RhV2 in Fd-3m, #227 (using the Fe2Rh cell parameters) was studied in LDA, where its calculated energy gap equals 0.0 eV.